Simulation summary

Q: What does HSE06 hybrid DFT give for the Au_Si–N_Si complex in Si (charge -1, spin 1/2, about Cs symmetry, nucleus: Si with 3 Si at 2.31 to 2.35 Å and 1 Au at 2.38 Å, 2.38 Å from the atom with the most spin, mean of 2 alike)?
A: The spin-up minus spin-down electron count in the atom's Voronoi cell is 0.187 electrons, the s-orbital spin population in the atom's PAW sphere is 0.014 electrons, the atomic p spin population ρp (PAW sphere) is 0.068 electrons and the integrated d spin density inside the atomic PAW sphere is 0.001 electrons.